DFT results

## 4H-SiC, vacancy–vacancy defect pair (V_C–V_C), in its lowest form at each charge
HSE06 hybrid DFT results
remark: not checked against measurements
min eig(Pij), elastic dipole tensor, q = +2, EF − E_VBM = 0 (positive for expansion): -16.9 eV
intermediate principal value of the elastic dipole tensor (positive = expansive) for charge state +2, Fermi level at the VBM: -6.3 eV
P_max(q = +2, EF = E_VBM), largest eigenvalue of the elastic dipole tensor (positive = expansion): 13.7 eV

## gaseous PH2(vinyl), name: vinylphosphine
ωB97M-V//ωB97X-D3(BJ) results
cation relaxation energy (E_relaxed − E_neutral geometry): -1.05 eV

## atomic oxygen adsorbed on suspended monolayer 2H-WS2 subjected to 4% equibiaxial tension
rev-vdW-DF2 results
remark: not checked against measurements
formation energy of the neutral defect relative to gas-phase O2: -0.52 eV

## amorphous phase of In-Ga-Zn-O with 1:2:1 cation stoichiometry, 18 Zn atoms, defect-free, quenched sample 3
r²SCAN with semicore states results
remark: such values missed their lab check; a learned potential made the glass
mean absolute ⁶⁷Zn quadrupolar coupling constant C_Q over all sites: 23.4 MHz
magnitude of the ⁶⁷Zn quadrupole coupling constant C_Q averaged over the 11 atoms with 4 O nearest neighbors: 22.8 MHz
magnitude of the ⁶⁷Zn quadrupole coupling constant C_Q averaged over the 6 atoms with 5 O nearest neighbors: 19.8 MHz

## the gas-phase dissociation MeSO3H⁺ → SO2(OH)⁺ + CH3, parent molecule: methanesulfonic acid
ωB97M-V//ωB97X-D3(BJ) results
remark: not checked against measurements
dissociation energy D_0: 2.00 eV

## polar orthorhombic (Pca21) Hf0.5Zr0.5O2 with Yb on 18.8% of the cation sites and compensating vacancies on 4.69% of the O sites, stress-free, one quasi-random Hf13Zr13Yb6O61 cell, single domain, axis 1 the long one and 3 along the polarization as counted from fluorite
DFT-LDA results
remark: not checked against measurements; the polar phase is strongly distorted
piezoelectric strain coefficient d33: -2.1 pm/V
piezoelectric strain coefficient d31: 6.1 pm/V
piezoelectric strain coefficient d32: -3.0 pm/V
piezoelectric strain coefficient d15: 5.5 pm/V
piezoelectric strain coefficient d24: 14.4 pm/V
effective piezoelectric coefficient d33,f of a clamped film along c: -1.17 pm/V

## one Ni atom on free-standing single-layer h-BN with one missing B atom, under 6% biaxial tensile strain, at the transition state for passing through
r²SCAN+rVV10 results
remark: the top is a crossing of two electronic states
distance from the sheet's mid-plane: 0.38 angstrom
Bader charge on the Ni atom: 1.10 e
atomic moment of nickel by Hirshfeld analysis: 0.74 μ_B
total spin moment M_tot: 1 μ_B
minimum Ni–N distance: 1.81 angstrom
structural deformation energy of the sheet: 0.46 eV

## S⁻ + WCl3⁺ ion-pair channel of gas-phase WSCl3 under electron impact
r²SCAN-D4//ωB97X-D3(BJ) results
remark: not checked against measurements; a ground state's spin is unsure
thermochemical threshold at 0 K: 11.11 eV

## CuAl2 (I4/mcm), O-O pair (interstitial O), θ phase structure, 96-site supercell, 4.83 Å apart, sharing no host neighbours, each O beside 4 Al
RPBE on rescaled r²SCAN geometries results
remark: not checked against measurements
binding energy of the complex (positive if association is favoured): -0.036 eV

## beta-Si3N4 (0001) (clean surface), surface Si atom (bonded to 3 N, and to C of the adsorbate; 0.1 Å below the adsorbate-free surface's top heavy atom) beside reacted SiMe3Cl (split into C3H8Si (on N and Si), H (on N) and Cl (on Si)), coverage 0.67 per nm²
r²SCAN+rVV10 results
remark: the surface is metastable, as it has a lower form; other products may be lower
length of the shortest silicon–nitrogen bond: 1.63 angstrom
length of the longest silicon–nitrogen bond: 1.87 angstrom
surface–adsorbate Si–C bond length: 1.86 angstrom

## SiHF2 adsorbed on the Mo(111) surface
RPBE//rev-vdW-DF2 results
remark: the same calculation in rev-vdW-DF2 missed its lab check
formation energy referenced to gas-phase HF, SiH4 and H2: -3.64 eV

## bare RuAl(110) surface, Zn atom (in C2H5Zn; bonded to C, and to 2 Ru of the surface) of reacted ZnEt2 (split into C2H5Zn (on Ru) and C2H5 (on Ru)), coverage 1.00 per nm²
r²SCAN on r²SCAN+rVV10 geometries results
remark: other products may be lower
ground-state q_Bader(Zn): 0.39 e
Bader charge of Zn with the core hole (hole charge included): 0.67 e
adsorbate's uptake of Bader electrons in response to core ionisation (overstates the charge transfer): 0.79